Compound  Symmetry  Functional  Vacuum work function [eV]
cubic Sc4Os7Ge6 (211)  #229  r2SCAN  4.15